Simulation summary

| Crystal | Symmetry | Theory | Result |
|---|---|---|---|
| Sc6NiSn2 | P-62m | r2SCAN | volume-normalised absorption cross-section of a small spherical particle in water over 400–700 nm 17 μm²/μm³; volume-normalised absorption cross-section of a small spherical particle in water over 700–1350 nm 6.7 μm²/μm³ |
| CaAg9Bi2 | R-3m | r2SCAN | interband part of Im ε(ω) at a photon energy of 0.5 eV 116; interband part of Im ε(ω) at a photon energy of 0.75 eV 61; interband part of Im ε(ω) at a photon energy of 1 eV 43; interband part of Im ε(ω) at a photon energy of 1.25 eV 37; interband part of Im ε(ω) at a photon energy of 1.5 eV 30; interband part of Im ε(ω) at a photon energy of 2 eV 13 |
| Ba4La3YTe8 | R-3m | r2SCAN+rVV10 | average interband dielectric loss factor ε″ over the 800–2500 nm band 2.1 |
| Y3Ru2Si3 | Cmcm | r2SCAN | principal EFG component V_zz at the Ru site -5.18 ×10²¹ V/m²; quadrupole asymmetry parameter for ruthenium 0.36; absolute value of eQV_zz/h at the ruthenium nucleus 57.7 MHz; highest nuclear quadrupole resonance frequency of ruthenium 16.9 MHz |
| Ba4SrNb3O12 | Im-3m | r2SCAN | Ba-5d N(E_F) per eV per Ba atom 0.053; Sr-4d N(E_F) per eV per Sr atom 0.12; Nb-4d N(E_F) per eV per Nb atom 1.30; O-2p N(E_F) per eV per O atom 0.079 |
| C5H10CuO6 | P21 | HSE06 | calculated lowest direct bandgap 4.87 eV |
| CaRu2Zn2B | P4/mmm | r2SCAN | interband part of Im ε(ω) at a photon energy of 0.5 eV 59; interband part of Im ε(ω) at a photon energy of 0.75 eV 40; interband part of Im ε(ω) at a photon energy of 1 eV 28; interband part of Im ε(ω) at a photon energy of 1.25 eV 17; interband part of Im ε(ω) at a photon energy of 1.5 eV 10; interband part of Im ε(ω) at a photon energy of 2 eV 9.8 |
| Mo3Mn | Pm-3n | r2SCAN | net spin moment 0.00 μB/atom |